First-principles data

r²SCAN gives a neutral selenium-on-tellurium antisite (SeTe) in Cd<sub>3</sub>HgSe<sub>3</sub>Te in #156 (32-atom cell) a mean radial shift ⟨Δr⟩ of the defect's first neighbours (negative if inward) of -0.113 Å and a max. displacement of host atoms of 0.191 Å.
vdW-DF3-opt2 gives a neutral Sn vacancy in ZrRu2Sn in Fm-3m (32-atom cell, from the pure elements) (remark: doubtful: it includes the strain energy of another functional's geometry) a formation energy E<sub>f</sub> of 5.16 eV.
PET-MAD-S 1.6 (machine-learned potential) gives LaRhGa in #129 a formation energy per atom of -0.83 eV/atom.
HSE06 gives a (110)-oriented surface of Ba<sub>2</sub>CdAsBi in #36 (18.3 Å film) a specific surface energy of 0.60 J m⁻².
HSE06 gives a (11-20)-oriented surface of Zr<sub>3</sub>N in #167 (14.0 Å film) (remark: doubtful: it includes the strain energy of another functional's geometry) a specific surface energy of 2.40 J m⁻².
HISS predicts that Ba substituting for La in LaSc5Al4 in P4/mmm (1 in 4) has a D(E) averaged from about 0.4 eV below to about 0.4 eV above E<sub>F</sub> of 0.448 states/eV per atom.
PBEsol gives AuAg2 in I41/amd (remark: doubtful: it relaxed to a cell whose proportions differ from the given one's by over 8%) a D(E) averaged from about 0.4 eV below to about 0.4 eV above E<sub>F</sub> of 0.298 states/eV per atom.
PBEsol predicts that a (100)-oriented surface of trirutile Ta<sub>2</sub>VO<sub>6</sub> (7.1 Å film) (remark: not the ground state) has a magnetization M of 0.26 μB per atom.
r²SCAN predicts that a (010)-oriented surface of Y<sub>3</sub>Si in #62 (4.5 Å film) has an average nearest-neighbor distance of 2.885 Å, a slab thickness between the outermost nuclei of 3.371 Å and a separation of the closest pair of atoms of 2.847 Å.
r²SCAN gives a neutral strontium-site vacancy (VSr) in Sr<sub>2</sub>Rh<sub>4</sub>NiSb<sub>3</sub> in #115 (30-atom cell, from the pure elements) a formation energy E<sub>f</sub> of 3.50 eV.
HSE06+D3 gives HfZrS2Se2 in Cm a calculated E<sub>g</sub> of 1.38 eV.
PBEsol gives Ni<sub>5</sub>Al<sub>3</sub> in #55 an atomic volume of 11.3 Å³ per atom.